We ran transition-state theory on optB88-vdW//r²SCAN+rVV10 (no better than guessing on published processes) on the initial uptake of HfCl4 after the inhibitor trimethoxy(phenyl)silane (100 Pa; a layer with a one-molecule gap in each cell wherever it stays) on bare W(110) vs. a-SiO₂ (4.1 OH/nm²) (precursor supplied at 10 Pa) (remark: r2SCAN+rVV10 missed its lab check on sticking probabilities; first steps on ideal surfaces, not a film's selectivity; one patch of a glass that a learned potential made; the slab has a lower form; this approach missed its lab check on selectivity; uptake on W(110) may be too high) and found that its log10(R_W(110)/R_SiO₂) for uptake at 150 °C is 0.0, its log10(R_W(110)/R_SiO₂) for uptake at 250 °C is 0.0 and its log10(R_W(110)/R_SiO₂) for uptake at 350 °C is 0.0.